HfTaPd₁₀ intermetallic (space group C2/m); r2SCAN meta-GGA; average bond length from Ta to its 12 closest atoms 2.761 Å; average bond length from Hf to its 12 closest atoms 2.782 Å
Ta₃NbPt₄ intermetallic (space group Fmm2); r2SCAN meta-GGA; average bond length from Ta to its 12 closest atoms 2.845 Å